{"compound": "MoN", "space_group": "Pnma", "system": "K on Mo's site", "method": "DFT-r2SCAN", "partial charge on potassium from Bader analysis [e]": 0.61, "K site moment, m(K) [μ_B]": 0, "Ω_rel [Å^3]": 7.5, "d_min(K-N) [angstrom]": 2.32, "d_min(K-Mo) [angstrom]": 2.79}
{"compound": "cubic rhodium aluminide", "space_group": "Pm-3m, no. 221", "system": "potassium replacing aluminum (KAl)", "method": "DFT-r2SCAN", "partial charge on potassium from Bader analysis [e]": 0.51, "K site moment, m(K) [μ_B]": 0, "Ω_rel [Å^3]": 11.4, "d_min(K-Rh) [angstrom]": 2.72, "d_min(K-Al) [angstrom]": 3.01}